Calculated properties

luzonite-type In0.25Ga0.75P by GGA-PBE -> energy of mixing from InP and GaP in the F-43m structure 21.50 meV/atom